DFT results

## In2AgNi(010) surface [Imm2, No. 44], 6.5 Å film
DFT-HSE06 results
remark: doubtful: the cell's symmetry or starting geometry may have kept it from a lower structure
density of states within about 0.2 eV of the Fermi level: 0.271 states/eV per atom